- orthorhombic CaYIr2Ga (Imm2): HISS bulk modulus 117 GPa